According to PBE, a neutral fluorine-site vacancy (V(F)) (next to 1 Fe and 2 Ni) in FeNiF4 (Cmmm) (24-site supercell) (remark: doubtful: the moment doesn't fit the electron count, so bands are partly filled on this k-mesh) has a cell spin magnetic moment of 10.13 Bohr magnetons and a max. atomic spin moment ms of 3.454 Bohr magnetons.
At the optB88-vdW level, a lithium substitutional on magnesium (Li(Mg)) in InGaMgO4 (R3m) (sublattice concentration 1/4) shows a cell spin magnetic moment of 1 Bohr magnetons and a max. atomic spin moment ms of 0.197 Bohr magnetons.